Simulation summary

[DFT (LDA)] hexagonal Ba4CuMg2Rh (P-6m2): average DOS within approximately ±0.4 eV of the Fermi level = 0.872 states/eV per atom
[rev-vdW-DF2] HfO4Sn, film with its surfaces parallel to the (001) planes, around 10 Å in thickness, indices relative to the ordered structure's axes, outermost O exchanged for Se: calculated minimum vertical band gap = 0.291 eV
[HSE12s] orthorhombic ClI2Li3 (Imm2), (100) surface, film 8.6 angstroms in thickness: electron affinity χ = 1.78 eV
[PET-OMat-S (machine-learned potential)] tetragonal Al2Ni2Y (I4/mmm): V/N = 16.4 Å³/atom
[DFT (r2SCAN)] monoclinic AgAl (C2/m): average DOS within approximately ±0.2 eV of the Fermi level = 0.253 states/eV per atom
[DFT (r2SCAN)] monoclinic AgLa2Si (P21/m), neutral Ag monovacancy (V_Ag), 32-atom supercell: mean outward displacement of first-shell atoms from the defect site = 0.077 angstrom, max. displacement of host atoms = 0.152 angstrom
[SevenNet-l3i5 (machine-learned potential)] monoclinic AsAuO3 (C2/m), neutral F in an interstitial position (F_i), 30-atom supercell, elemental reference states: energy of formation = -0.86 eV
[DFT (r2SCAN)] Cu2CdSiSe3Te (Cm): hole effective mass (harmonic mean over directions) = 0.269 m_e